Calculated properties

According to LAK, cubic PdGa [P213] (at the r2SCAN equilibrium geometry) has a ballistic conductance per unit area across the (001) plane of 0.483 ×10¹⁵ S/m², a ballistic conductance per unit area across the (110) plane of 0.459 ×10¹⁵ S/m² and a ballistic conductance per unit area across the (111) plane of 0.480 ×10¹⁵ S/m².
At the TASK level, orthorhombic Nb2B3 [Cmcm] (remark: not checked against measurements) shows a ballistic conductance per unit area across the (001) plane of 0.808 ×10¹⁵ S/m², a ballistic conductance per unit area across the (100) plane of 0.709 ×10¹⁵ S/m², a ballistic conductance per unit area across the (010) plane of 0.561 ×10¹⁵ S/m², a ballistic conductance per unit area across the (110) plane of 0.706 ×10¹⁵ S/m², a ballistic conductance per unit area across the (101) plane of 0.730 ×10¹⁵ S/m² and a ballistic conductance per unit area across the (011) plane of 0.805 ×10¹⁵ S/m².
According to LAK, fcc calcium (at the r2SCAN equilibrium geometry) has a ballistic conductance per unit area across the (001) plane of 0.550 ×10¹⁵ S/m², a ballistic conductance per unit area across the (110) plane of 0.525 ×10¹⁵ S/m² and a ballistic conductance per unit area across the (111) plane of 0.520 ×10¹⁵ S/m².
According to DFT (r2SCAN), hexagonal SrAu5 [P6/mmm] (remark: not checked against measurements) has a ballistic conductance per unit area across the (0001) plane of 0.713 ×10¹⁵ S/m², a ballistic conductance per unit area across the (10-10) plane of 0.470 ×10¹⁵ S/m², a ballistic conductance per unit area across the (11-20) plane of 0.488 ×10¹⁵ S/m², a ballistic conductance per unit area across the (10-11) plane of 0.654 ×10¹⁵ S/m² and a ⟨G/A⟩ in the ballistic limit, averaged over all plane normals of 0.580 ×10¹⁵ S/m².
At the DFT (r2SCAN) level, tetragonal BaRu2P2 [I4/mmm] (at the r2SCAN equilibrium geometry) shows a ballistic conductance per unit area across the (001) plane of 0.231 ×10¹⁵ S/m², a ballistic conductance per unit area across the (100) plane of 0.351 ×10¹⁵ S/m², a ballistic conductance per unit area across the (110) plane of 0.341 ×10¹⁵ S/m², a ballistic conductance per unit area across the (101) plane of 0.345 ×10¹⁵ S/m² and a ballistic conductance per unit area across the (111) plane of 0.337 ×10¹⁵ S/m².
According to LAK, RhSi [Pnma] (remark: not checked against measurements) has a ballistic conductance per unit area across the (001) plane of 0.241 ×10¹⁵ S/m², a ballistic conductance per unit area across the (100) plane of 0.116 ×10¹⁵ S/m², a ballistic conductance per unit area across the (010) plane of 0.361 ×10¹⁵ S/m², a ballistic conductance per unit area across the (110) plane of 0.319 ×10¹⁵ S/m², a ballistic conductance per unit area across the (101) plane of 0.179 ×10¹⁵ S/m² and a ballistic conductance per unit area across the (011) plane of 0.345 ×10¹⁵ S/m².
At the r²SCAN + SOC level, cubic Y6Pt13Al4 [Im-3m] (at the r2SCAN equilibrium geometry) shows a ballistic conductance per unit area across the (001) plane of 0.207 ×10¹⁵ S/m², a ballistic conductance per unit area across the (110) plane of 0.214 ×10¹⁵ S/m² and a ballistic conductance per unit area across the (111) plane of 0.219 ×10¹⁵ S/m².
At the hybrid DFT (HSE06) level, orthorhombic YSn2 [Cmcm] (at the r2SCAN equilibrium geometry, lattice constants ordered c < a < b) shows a ballistic conductance per unit area across the (111) plane of 0.482 ×10¹⁵ S/m².
According to hybrid DFT (HSE06), orthorhombic Ni3B (trinickel boride) [Pnma] (at the r2SCAN equilibrium geometry, lattice constants ordered c < a < b) has a ballistic conductance per unit area across the (001) plane of 0.741 ×10¹⁵ S/m², a ballistic conductance per unit area across the (100) plane of 0.563 ×10¹⁵ S/m², a ballistic conductance per unit area across the (010) plane of 0.801 ×10¹⁵ S/m², a ballistic conductance per unit area across the (110) plane of 0.671 ×10¹⁵ S/m², a ballistic conductance per unit area across the (101) plane of 0.685 ×10¹⁵ S/m² and a ballistic conductance per unit area across the (011) plane of 0.782 ×10¹⁵ S/m².
According to DFT (r2SCAN), fcc silver (remark: not checked against measurements) has a ballistic conductance per unit area across the (001) plane of 0.856 ×10¹⁵ S/m², a ballistic conductance per unit area across the (110) plane of 0.907 ×10¹⁵ S/m², a ballistic conductance per unit area across the (111) plane of 0.865 ×10¹⁵ S/m² and a ⟨G/A⟩ in the ballistic limit, averaged over all plane normals of 0.881 ×10¹⁵ S/m².
At the DFT (PBEsol) level, tetragonal Ti2Cd [I4/mmm] (at the r2SCAN equilibrium geometry) shows a ballistic conductance per unit area across the (001) plane of 0.283 ×10¹⁵ S/m², a ballistic conductance per unit area across the (100) plane of 0.439 ×10¹⁵ S/m², a ballistic conductance per unit area across the (110) plane of 0.468 ×10¹⁵ S/m², a ballistic conductance per unit area across the (101) plane of 0.436 ×10¹⁵ S/m² and a ballistic conductance per unit area across the (111) plane of 0.468 ×10¹⁵ S/m².
At the hybrid DFT (HSE06) level, niccolite (nickel arsenide) (at the r2SCAN equilibrium geometry) (remark: the lattice has imaginary phonons at 295 K in one or more functionals) shows a ballistic conductance per unit area across the (0001) plane of 0.921 ×10¹⁵ S/m², a ballistic conductance per unit area across the (10-10) plane of 0.799 ×10¹⁵ S/m², a ballistic conductance per unit area across the (11-20) plane of 0.832 ×10¹⁵ S/m² and a ballistic conductance per unit area across the (10-11) plane of 0.820 ×10¹⁵ S/m².
According to DFT (PBEsol), orthorhombic CaPdSn [Pnma] (DFT-r2SCAN optimised structure, b_0 < a_0 < c_0) has a ballistic conductance per unit area across the (111) plane of 0.396 ×10¹⁵ S/m².
At the r²SCAN + SOC level, Heusler ScCu2Ga [Fm-3m] (at the r2SCAN equilibrium geometry) shows a ballistic conductance per unit area across the (001) plane of 0.555 ×10¹⁵ S/m², a ballistic conductance per unit area across the (110) plane of 0.566 ×10¹⁵ S/m² and a ballistic conductance per unit area across the (111) plane of 0.600 ×10¹⁵ S/m².
According to DFT (r2SCAN), hexagonal tantalum disilicide (at the r2SCAN equilibrium geometry) has a ballistic conductance per unit area across the (0001) plane of 0.343 ×10¹⁵ S/m², a ballistic conductance per unit area across the (10-10) plane of 0.363 ×10¹⁵ S/m², a ballistic conductance per unit area across the (11-20) plane of 0.379 ×10¹⁵ S/m² and a ballistic conductance per unit area across the (10-11) plane of 0.388 ×10¹⁵ S/m².
According to r²SCAN + SOC, orthorhombic YAu3 [Pmmn] (DFT-r2SCAN optimised structure, a_0 < c_0 < b_0) has a ballistic conductance per unit area across the (001) plane of 0.355 ×10¹⁵ S/m², a ballistic conductance per unit area across the (100) plane of 0.443 ×10¹⁵ S/m², a ballistic conductance per unit area across the (010) plane of 0.472 ×10¹⁵ S/m², a ballistic conductance per unit area across the (110) plane of 0.460 ×10¹⁵ S/m², a ballistic conductance per unit area across the (101) plane of 0.424 ×10¹⁵ S/m² and a ballistic conductance per unit area across the (011) plane of 0.432 ×10¹⁵ S/m².
At the DFT (PBEsol) level, tetragonal Ru2Al3 [I4/mmm] (at the r2SCAN equilibrium geometry) shows a ballistic conductance per unit area across the (001) plane of 0.288 ×10¹⁵ S/m², a ballistic conductance per unit area across the (100) plane of 0.492 ×10¹⁵ S/m², a ballistic conductance per unit area across the (110) plane of 0.518 ×10¹⁵ S/m², a ballistic conductance per unit area across the (101) plane of 0.485 ×10¹⁵ S/m² and a ballistic conductance per unit area across the (111) plane of 0.515 ×10¹⁵ S/m².
At the DFT (r2SCAN) level, orthorhombic Pt3Ge2 [Cmcm] (DFT-r2SCAN optimised structure, a_0 < c_0 < b_0) shows a ballistic conductance per unit area across the (111) plane of 0.679 ×10¹⁵ S/m².
According to TASK, half-Heusler MgNiSb (remark: not checked against measurements) has a ballistic conductance per unit area across the (001) plane of 0.699 ×10¹⁵ S/m², a ballistic conductance per unit area across the (110) plane of 0.693 ×10¹⁵ S/m², a ballistic conductance per unit area across the (111) plane of 0.733 ×10¹⁵ S/m² and a ⟨G/A⟩ in the ballistic limit, averaged over all plane normals of 0.710 ×10¹⁵ S/m².
At the hybrid DFT (HSE06) level, hexagonal ZrBe2 [P6/mmm] (remark: not checked against measurements; the lattice has imaginary phonons at 295 K in one or more functionals) shows a ballistic conductance per unit area across the (0001) plane of 0.911 ×10¹⁵ S/m², a ballistic conductance per unit area across the (10-10) plane of 0.656 ×10¹⁵ S/m², a ballistic conductance per unit area across the (11-20) plane of 0.671 ×10¹⁵ S/m², a ballistic conductance per unit area across the (10-11) plane of 0.827 ×10¹⁵ S/m² and a ⟨G/A⟩ in the ballistic limit, averaged over all plane normals of 0.768 ×10¹⁵ S/m².
At the hybrid DFT (HSE06) level, hexagonal Rh6Sn5B2 [P-62m] (at the r2SCAN equilibrium geometry) shows a ballistic conductance per unit area across the (0001) plane of 0.346 ×10¹⁵ S/m², a ballistic conductance per unit area across the (10-10) plane of 0.305 ×10¹⁵ S/m², a ballistic conductance per unit area across the (11-20) plane of 0.313 ×10¹⁵ S/m² and a ballistic conductance per unit area across the (10-11) plane of 0.323 ×10¹⁵ S/m².
At the DFT (r2SCAN) level, orthorhombic NbNiP [Pnma] (DFT-r2SCAN optimised structure, b_0 < a_0 < c_0) shows a ballistic conductance per unit area across the (111) plane of 0.180 ×10¹⁵ S/m².
At the DFT (PBEsol) level, orthorhombic LuNiGa2 [Cmcm] (DFT-r2SCAN optimised structure, a_0 < c_0 < b_0) shows a ballistic conductance per unit area across the (111) plane of 0.511 ×10¹⁵ S/m².
At the DFT (PBEsol) level, orthorhombic TiNiAs [Pnma] (DFT-r2SCAN optimised structure, b_0 < a_0 < c_0) shows a ballistic conductance per unit area across the (001) plane of 0.336 ×10¹⁵ S/m², a ballistic conductance per unit area across the (100) plane of 0.434 ×10¹⁵ S/m², a ballistic conductance per unit area across the (010) plane of 0.298 ×10¹⁵ S/m², a ballistic conductance per unit area across the (110) plane of 0.334 ×10¹⁵ S/m², a ballistic conductance per unit area across the (101) plane of 0.403 ×10¹⁵ S/m² and a ballistic conductance per unit area across the (011) plane of 0.302 ×10¹⁵ S/m².
According to LAK, tetragonal LaRu2As2 [I4/mmm] (at the r2SCAN equilibrium geometry) has a ballistic conductance per unit area across the (001) plane of 0.660 ×10¹⁵ S/m², a ballistic conductance per unit area across the (100) plane of 0.392 ×10¹⁵ S/m², a ballistic conductance per unit area across the (110) plane of 0.380 ×10¹⁵ S/m², a ballistic conductance per unit area across the (101) plane of 0.448 ×10¹⁵ S/m² and a ballistic conductance per unit area across the (111) plane of 0.417 ×10¹⁵ S/m².
According to DFT (r2SCAN), TiNi2Cu [Pmmn] (with the a axis shorter than b) (remark: not checked against measurements) has a ballistic conductance per unit area across the (001) plane of 0.438 ×10¹⁵ S/m², a ballistic conductance per unit area across the (100) plane of 0.779 ×10¹⁵ S/m², a ballistic conductance per unit area across the (010) plane of 0.737 ×10¹⁵ S/m², a ballistic conductance per unit area across the (110) plane of 0.711 ×10¹⁵ S/m², a ballistic conductance per unit area across the (101) plane of 0.629 ×10¹⁵ S/m² and a ballistic conductance per unit area across the (011) plane of 0.558 ×10¹⁵ S/m².
According to r²SCAN + SOC, orthorhombic Pt3Sb2 [Ibam] (at the r2SCAN equilibrium geometry, lattice constants ordered c < a < b) has a ballistic conductance per unit area across the (001) plane of 0.302 ×10¹⁵ S/m², a ballistic conductance per unit area across the (100) plane of 0.264 ×10¹⁵ S/m², a ballistic conductance per unit area across the (010) plane of 0.292 ×10¹⁵ S/m², a ballistic conductance per unit area across the (110) plane of 0.292 ×10¹⁵ S/m², a ballistic conductance per unit area across the (101) plane of 0.289 ×10¹⁵ S/m² and a ballistic conductance per unit area across the (011) plane of 0.308 ×10¹⁵ S/m².
According to r²SCAN + SOC, hexagonal CaPdPb [P-62m] (at the r2SCAN equilibrium geometry) has a ballistic conductance per unit area across the (0001) plane of 0.259 ×10¹⁵ S/m², a ballistic conductance per unit area across the (10-10) plane of 0.270 ×10¹⁵ S/m², a ballistic conductance per unit area across the (11-20) plane of 0.270 ×10¹⁵ S/m² and a ballistic conductance per unit area across the (10-11) plane of 0.295 ×10¹⁵ S/m².
At the DFT (r2SCAN) level, rhombohedral Ta6Zn7 [R-3m] (at the r2SCAN equilibrium geometry) shows a ballistic conductance per unit area across the (0001) plane of 0.292 ×10¹⁵ S/m², a ballistic conductance per unit area across the (10-10) plane of 0.216 ×10¹⁵ S/m², a ballistic conductance per unit area across the (11-20) plane of 0.215 ×10¹⁵ S/m² and a ballistic conductance per unit area across the (10-11) plane of 0.221 ×10¹⁵ S/m².
At the LAK level, tetragonal Hf2Ge [I4/mcm] (at the r2SCAN equilibrium geometry) shows a ballistic conductance per unit area across the (001) plane of 0.522 ×10¹⁵ S/m², a ballistic conductance per unit area across the (100) plane of 0.273 ×10¹⁵ S/m², a ballistic conductance per unit area across the (110) plane of 0.272 ×10¹⁵ S/m², a ballistic conductance per unit area across the (101) plane of 0.462 ×10¹⁵ S/m² and a ballistic conductance per unit area across the (111) plane of 0.425 ×10¹⁵ S/m².
According to r²SCAN + SOC, orthorhombic LuAl [Pbcm] (at the r2SCAN equilibrium geometry, lattice constants ordered c < a < b) has a ballistic conductance per unit area across the (001) plane of 0.391 ×10¹⁵ S/m², a ballistic conductance per unit area across the (100) plane of 0.255 ×10¹⁵ S/m², a ballistic conductance per unit area across the (010) plane of 0.262 ×10¹⁵ S/m², a ballistic conductance per unit area across the (110) plane of 0.270 ×10¹⁵ S/m², a ballistic conductance per unit area across the (101) plane of 0.338 ×10¹⁵ S/m² and a ballistic conductance per unit area across the (011) plane of 0.366 ×10¹⁵ S/m².
According to LAK, rhombohedral NaSnS2 [R-3m] (at the r2SCAN equilibrium geometry) (remark: the lattice has imaginary phonons at 295 K in one or more functionals) has a ballistic conductance per unit area across the (0001) plane of 0.250 ×10¹⁵ S/m², a ballistic conductance per unit area across the (10-10) plane of 0.405 ×10¹⁵ S/m², a ballistic conductance per unit area across the (11-20) plane of 0.409 ×10¹⁵ S/m² and a ballistic conductance per unit area across the (10-11) plane of 0.399 ×10¹⁵ S/m².